Calculated properties

B2 PrMg | r2SCAN | states at the Fermi level 1.05 per eV per atom
La3Rh2Sn4 [C2/m] | r2SCAN | states at the Fermi level 0.60 per eV per atom
La2ZrPt4Ge3 [P-4m2] | r2SCAN | states at the Fermi level 0.62 per eV per atom
PdPt4Ag [P4/mmm] | r2SCAN | states at the Fermi level 1.32 per eV per atom
Mg6In2N [Fm-3m] | r2SCAN | states at the Fermi level 0.39 per eV per atom
YNiGa2Al4 [P4/mmm] | r2SCAN | states at the Fermi level 0.18 per eV per atom
La2YFeSn [P4/mmm] | r2SCAN | states at the Fermi level 0.56 per eV per atom
Sr2Ag3Zn4Ga [P-4m2] | r2SCAN | states at the Fermi level 0.46 per eV per atom
ZrTi4Se8 [R-3m] | r2SCAN | states at the Fermi level 0.49 per eV per atom
ZrTiCSb [P-3m1] | r2SCAN | states at the Fermi level 0.65 per eV per atom
LaCoGeSi2 [I4mm] | r2SCAN | states at the Fermi level 0.36 per eV per atom
PrGeSi [Imma] | r2SCAN | states at the Fermi level 0.37 per eV per atom
BaCrS3 [Pnma] | r2SCAN | states at the Fermi level 0.29 per eV per atom
Y12Co6Ga [Im-3] | r2SCAN | states at the Fermi level 0.71 per eV per atom
Mg2Ir3PdSn4 [P-4m2] | r2SCAN | states at the Fermi level 0.39 per eV per atom
La6Ag2C [P21/c] | r2SCAN | states at the Fermi level 0.96 per eV per atom
Sc4WRu5 [P4/mmm] | r2SCAN | states at the Fermi level 0.49 per eV per atom
PdIrTe6 [R-3] | r²SCAN+rVV10 | states at the Fermi level 0.49 per eV per atom
Au4Sn [C2/m] | r2SCAN | states at the Fermi level 0.28 per eV per atom
La2ScPt3Ge4 [P-4m2] | r2SCAN | states at the Fermi level 0.39 per eV per atom
Ti2Ir3Zn [P4/mmm] | r2SCAN | states at the Fermi level 0.62 per eV per atom
CrPd2Au6 [C2/m] | r2SCAN | states at the Fermi level 0.34 per eV per atom
Zr3Ni6Zn2 [Im-3m] | r2SCAN | states at the Fermi level 0.57 per eV per atom
SrMn2O6 [P-31m] | r²SCAN+U | states at the Fermi level 0.43 per eV per atom
V2Rh3Ir3 [Pm] | r2SCAN | states at the Fermi level 0.44 per eV per atom
Cu3Ag [C2/m] | r2SCAN | states at the Fermi level 0.27 per eV per atom
Cu2PtGa [Pmmn] | r2SCAN | states at the Fermi level 0.28 per eV per atom
Y3Rh2Ir7 [R-3m] | r2SCAN | states at the Fermi level 0.89 per eV per atom
VCo2Pt8 [C2/m] | r2SCAN | states at the Fermi level 0.91 per eV per atom
NiPt3Ge2 [Ibam] | r2SCAN | states at the Fermi level 0.19 per eV per atom
In3Te [P4/mmm] | r²SCAN+rVV10 | states at the Fermi level 0.30 per eV per atom
La2ScSi2 [Immm] | r2SCAN | states at the Fermi level 0.51 per eV per atom